With PBEsol, we obtain for the scandium aluminum nitride ScAlN2 in No. 115 ((001) plane strained biaxially by -1%) a strain along the (001) plane normal of 1.228 %.